Computed values

Within HSE06 on r²SCAN geometries, an O atom (bonded to 3 In and 1 Zn; 2.46 Å from the defect) at an O vacancy (charge +2; the missing O was bonded to 3 In and 1 Ga; nearest metals In at 2.2 Å, Ga at 2.4 Å, In at 2.4 Å, In at 2.6 Å and Ga at 3.4 Å) in a-InGaZnO4 (remark: such values missed their lab check; a learned potential made the glass) is found to have a quadrupole coupling C_Q of ¹⁷O of 2.73 MHz.